DFT results

Q: What does GGA-PBEsol give for a neutral copper-site vacancy (9-fold site) in Cu2YZn (Pnma, No. 62) (32-atom supercell, elemental reference states)?
A: The E_form is 0.74 eV.